Computed values

According to PBEsol, Ga substituting for Sn (site 3 of 3) in Sn4S4Se3Te in Cm (1 in 8) has a substitutional energy of 0.32 eV.
According to r2SCAN+rVV10, the Sb_Sn defect in monoclinic Pb4S4SeSn in C2 (1 in 5) (remark: doubtful: the cells may differ in a second way, such as a distortion that only some of them made, so their differences needn't come from the stated change) has a substitutional energy of 1.05 eV.